| Compound | System | Functional | Remark | Result |
|---|---|---|---|---|
| VNi3(001) contact to SiS2(010) | - | r2SCAN+rVV10 with HSE06 band edges | this method failed a lab check: a barrier's change between two metals on one substrate | n-type Schottky barrier height 2.17 eV; p-type Schottky barrier height 1.70 eV |
| substitutional Sc on the Ti site at the C54-TiSi2(311)/Si(111) interface | 1.3 x 10^14 cm^-2 | HSE06 | an idealized interface; the same calculation in r2SCAN failed its lab check | Schottky barrier height for electrons, φBn 0.34 eV; p-type Schottky barrier height 0.81 eV |
| 1L-ZrS2/Ta(110) | - | r2SCAN+rVV10 with HSE06 band edges | the sheet didn't stay whole; this method failed a lab check: a barrier's change between two contacts, against spectra | n-type Schottky barrier height 0.629 eV; p-type Schottky barrier height 1.357 eV |
| N-terminated diamond(111) with a Cu overlayer | - | r2SCAN with HSE06 band edges | this method failed its lab check | n-type Schottky barrier height 0.87 eV; p-type Schottky barrier height 4.43 eV |
| Si(110) with a NiSi overlayer, with interfacial As | - | r2SCAN with HSE06 band edges | this method failed its lab check | n-type Schottky barrier height 0.31 eV; p-type Schottky barrier height 0.80 eV |
| C49-TiSi2(021)/Si(110) interface with C substituted for Si | 1.19 x 10^14 cm^-2 | r2SCAN | an idealized interface; this method failed its lab check | Schottky barrier height for electrons, φBn 0.41 eV; p-type Schottky barrier height 0.37 eV |
| Bi(0001) in contact with polar orthorhombic hafnia-structured HfO2(100) | - | r2SCAN+rVV10 with HSE06 band edges | - | n-type Schottky barrier height 2.01 eV |
| AlN(10-10) with a Pt2Si overlayer | - | r2SCAN with HSE06 band edges | this method failed its lab check | n-type Schottky barrier height 2.33 eV; p-type Schottky barrier height 3.28 eV |
| LiPd(10-10) contact to monoclinic Ga2O3(100) | - | r2SCAN+rVV10 with HSE06 band edges | this method failed a lab check: a barrier's change between two metals on one substrate | n-type Schottky barrier height 0.45 eV; p-type Schottky barrier height 3.72 eV |
| P6/mmm TiB2(0001) on Pnma SrCO3(001) | - | r2SCAN+rVV10 with HSE06 band edges | this method failed a lab check: a barrier's change between two metals on one substrate | n-type Schottky barrier height 1.09 eV; p-type Schottky barrier height 5.31 eV |
| 1L-TiS3/CuZn(110) | - | r2SCAN+rVV10 with HSE06 band edges | this method failed a lab check: a barrier's change between two contacts, against spectra | n-type Schottky barrier height 0.196 eV; p-type Schottky barrier height 0.919 eV |
| Sc5Si3(10-10) contact to CuGaS2(101) | - | r2SCAN+rVV10 with HSE06 band edges | this method failed a lab check: a barrier's change between two metals on one substrate | n-type Schottky barrier height 1.06 eV; p-type Schottky barrier height 1.12 eV |